We ran r²SCAN on AgTe2 (space group P-3m1, #164) and found that its current spin polarization (I_maj − I_min)/(I_maj + I_min) is 0.00 %, its minimum plasma energy ħω_p over all directions is 6.40 eV, its max. eigenvalue of the ωp tensor is 7.71 eV, its product of bulk resistivity and electron mean free path is 11.2 10⁻¹⁶ Ω m², its ρλ along the best axis is 9.4 10⁻¹⁶ Ω m² and its ρ × λ (worst-case axis) is 12.5 10⁻¹⁶ Ω m².